Calculated properties

Ca₄NiO₆ (R3̄c), at 300 K | r²SCAN+U | lattice thermal conductivity: 5.3 W/m·K | lattice thermal conductivity κ_l in the absence of isotopic disorder: 5.3 W/m·K | lattice thermal conductivity including grain-boundary scattering (100 nm grains): 4.2 W/m·K | lattice component of thermal diffusivity: 1.9 mm²/s | ρc_v: 2.74 MJ/(m³ K) | anharmonic linewidth/frequency (heat-capacity-weighted, %): 1.6
CsVI3 (P63/mmc), at 300 K | r²SCAN+U+rVV10 | phonon thermal conductivity along the a axis: 0.31 W/m·K | κ_ph ∥ b: 0.31 W/m·K | c-axis phonon thermal conductivity k_ph: 1.1 W/m·K